Calculated properties

HgBeTe2 (Cm), holes / HSE06+SOC / thermopower at 900 K for a doping level of 1e+18 cm⁻³ 551 uV/K / thermopower at 900 K for a doping level of 1e+19 cm⁻³ 357 uV/K / thermopower at 900 K for a doping level of 1e+20 cm⁻³ 190 uV/K / thermopower at 900 K for a doping level of 1e+21 cm⁻³ 77 uV/K
orthorhombic Ba2ZnBi2 (No. 72), hole carriers / HSE06+SOC / thermopower at 600 K for a doping level of 1e+18 cm⁻³ 27 uV/K / thermopower at 600 K for a doping level of 1e+19 cm⁻³ 34 uV/K / thermopower at 600 K for a doping level of 1e+20 cm⁻³ 76 uV/K / thermopower at 600 K for a doping level of 1e+21 cm⁻³ 35 uV/K
tetragonal Sc2MgGa2 (No. 127) / r²SCAN / one-dimensional r.m.s. amplitude of vibration of scandium atoms at 298 K 0.090 Å / one-dimensional r.m.s. amplitude of vibration of magnesium atoms at 298 K 0.103 Å / one-dimensional r.m.s. amplitude of vibration of gallium atoms at 298 K 0.085 Å
cotunnite-type PbBr2 (Pnma), electrons / HSE06+SOC / thermopower at 300 K for a doping level of 1e+18 cm⁻³ -694 uV/K / thermopower at 300 K for a doping level of 1e+19 cm⁻³ -496 uV/K / thermopower at 300 K for a doping level of 1e+20 cm⁻³ -298 uV/K / thermopower at 300 K for a doping level of 1e+21 cm⁻³ -109 uV/K